DFT results

r²SCAN+D3(BJ)-ATM run on HC₂N₃ (space group Cmc2₁), (1 1 0) face, 7.7 Å thick film finished: surface energy = 0.44 J m⁻²